rhombohedral Ga2AlInO6 (R3) by GGA-PBE (remark: doubtful) -> hole effective mass m$_h$* harmonically averaged over directions 1.672 mₑ